First-principles data

According to r2SCAN+SOC, InAgAs2 (space group P2/m, monoclinic) has a density of states within about 0.2 eV of the Fermi energy of 0.385 states/eV per atom.
According to PET-OMat-S (machine-learned potential), YNi3Al2 (space group Cmmm, orthorhombic) (remark: without LO-TO splitting) has a top zone-centre optical mode of 448 1/cm.
According to PBEsol+DMFT, CaCoMnGe2 (space group I-4m2, tetragonal) has a maximum dynamically screened moment of a d shell in the paramagnetic state of 2.294 Bohr magnetons and a max. instantaneous d moment of 2.810 Bohr magnetons.
At the PET-OMAD-S (machine-learned potential) level, BaSrBi2S5 (space group Cm) shows an enthalpy of formation of -1.13 eV/atom.